Compound, Symmetry, System, Functional, Remark, Result
perovskite-type BaTiO3 co-doped on the Ba sublattice with 1 La and 1 Li per 8 formula units, -, "lowest arrangement found, stress-free, space group P4mm", DD-PBE0 on r²SCAN+rVV10 geometries, not checked against measurements, theoretical energy band gap 3.32 eV
nickel monosilicide, #62, "interstitial P, P takes a site of Si and pushes that atom out, under 1 bar of P2, if no compound forms", RPBE on rescaled r²SCAN geometries, "not checked against measurements; the lowest interstitial has a host atom off its site, which may take a high barrier to reach; in the undisturbed crystal it would dissolve less, bind to vacancies much more strongly and perhaps move faster", log10 of the phosphorus solubility (atoms per host atom) at 100 °C -30.5; log10 of the phosphorus solubility (atoms per host atom) at 400 °C -18.9; log10 of the phosphorus solubility (atoms per host atom) at 800 °C -13.5
non-polar orthorhombic (Pbcn) HfO2 with N on 3.12% of the anion sites and H on 3.12% of the anion sites, -, "stress-free, Hf32O60N2H2 cell", r²SCAN+rVV10, -, average Bader charge of Hf 2.72 e; average Bader charge of O -1.37 e; average Bader charge of H -0.68 e; average Bader charge of N -1.70 e
Ge(111) with a full top-site H termination (one H per top Ge atom) after adsorbing 0.8 HF per nm², -, 1.25 nm² cell, HSE06//r²SCAN+rVV10, "a rebuilt layer, which a real surface needn't reach; r2SCAN+rVV10 missed its lab check on level shifts", HOMO level of the slab's upper half relative to vacuum -5.24 eV; vacuum-referenced CBM projected on the upper half of the slab -4.04 eV